Computed values

According to r2SCAN meta-GGA, the (011) Ti$_{2}$BN surface [Pmma] has a surface formation energy of 2.90 J m-2.
At the r2SCAN meta-GGA level, TaSc$_{2}$C$_{2}$N [P-3m1] shows a shear modulus of 182 GPa and an elastic modulus of 433 GPa.
According to r2SCAN meta-GGA, L12 Al$_{3}$Lu has a bulk modulus B of 89 GPa.
At the r2SCAN meta-GGA level, Be$_{4}$Pt$_{2}$Ni$_{3}$ [I4/mmm] shows a shear modulus of 98 GPa and an elastic modulus of 254 GPa.